[ωB97X-D3(BJ)] gaseous Zr(SiH3)Cl3⁻, doublet, anion of: trichloro(silyl)zirconium: Zr-Si internuclear distance = 2.703 Å, shortest center-to-ligand Zr-Cl distance = 2.411 Å, longest Zr–Cl distance from the central atom to a ligand = 2.429 Å, min ∠Cl-Zr-Cl = 108 degrees, largest Cl–Zr–Cl bond angle = 128 degrees, minimum Cl-Zr-Si angle = 99 degrees